DFT results

Calculations on TiWC (P31m) with DFT (PBEsol) yield a density of states within about 0.2 eV of the Fermi level of 0.501 states/eV per atom, a shear modulus (Hill average) of 139.8 GPa, a Young's modulus (Hill average) of 358.5 GPa, an elastic constant C11 of 461.7 GPa, an elastic constant C12 of 186.0 GPa and an elastic constant C13 of 179.1 GPa.

Calculations on BaSbO₃ (No. 148) ((112̄0) biaxial strain, ε = -0.75%) with DFT (PBEsol) yield an energy relative to the unstrained cell of 0.830 meV/atom and a mean in-plane stress, positive in tension of -1.413 GPa.

Calculations on NbWTi2Si4 (Pmm2) with optB88-vdW yield a density of states within about 0.2 eV of the Fermi level of 0.554 states/eV per atom.

Calculations on Pt3Au2 (R-3m) (+4.5% shear strain between [11-20] and [0001]) with BEEF-vdW yield a density of states within about 0.2 eV of the Fermi level of 1.057 states/eV per atom, an energy relative to the unstrained cell of 2.842 meV/atom and a shear stress of 1.204 GPa.

With DFT (PBEsol), we obtain for Ca₂LaSi₆ (No. 191) a formation energy of -0.48 eV per atom.

With DFT (PBEsol), we obtain for LiTaOsPb (No. 216) a lowest optical phonon at the zone centre (negative if imaginary) of 133.1 cm⁻¹, a mean electronic relative permittivity of 23.65, a long-wavelength refractive index (mean over directions) of 4.864 and a birefringence (extraordinary less ordinary index) of 0.000.

Calculations on Bi2S2Te (C2/m) with PBE0 yield a calculated band gap of 2.28 eV.

With DFT (PBEsol), we obtain for β-cristobalite silica (No. 122) a calculated band gap of 5.78 eV. In experiments on SiO2 (phase not stated), the band gap is 9.0 eV (300 K).

Calculations on ordered Ta₂Mo₀.₅W₀.₅ (No. 65) with r2SCAN meta-GGA yield a mean distance from Mo to its 8 nearest neighbours of 2.788 Å.

With HSE06 hybrid DFT, we obtain for Nb₁₀CoRh (No. 12) ((100) biaxial strain, ε = -1.5%) a density of states within about 0.4 eV of the Fermi level of 0.684 states/eV per atom, an energy relative to the unstrained cell of 6.804 meV/atom and a mean in-plane stress, positive in tension of -4.353 GPa.

Calculations on ZnIn₂S₂Se₂ (No. 1) with PET-OMat-S+D3(BJ) (machine-learned potential) yield a bulk modulus of 37 GPa.

With HSE06 hybrid DFT, we obtain for LiCuIn₂Te₄ (No. 121) a volume of 31.7 Å³ per atom.